DFT results

Within r²SCAN+rVV10, Al2CuPN4 (No. 82) is found to have a magnetic moment per atom of 0.00 Bohr magnetons per atom.